formula, symmetry, system, method, remark, "local moment on the Ba atom (charge -1, in its PAW sphere) [μB]"
4H-SiC, P63mc, "Ba on Si's site, on the 2a site with 4 C neighbours at a mean 1.88 Å", r2SCAN, the spin is unsure, 0.07